Computed values

r²SCAN predicts that the (30$\bar{3}$1) D019 Mg$_3$Al surface has an E$_{surf}$ of 0.73 J m⁻².